First-principles data

Crystal, Space group, System, Functional, Remark, Mean density of states in a window of roughly ±0.4 eV centred on EF [states/eV per atom]
LaSn2Sb, P4/mmm, "Sb-site As, 1 in every 8 substituted", DFT-PBEsol, -, 0.596
In4GaAlSb6, Pmm2, -, r²SCAN+rVV10, doubtful, 0.419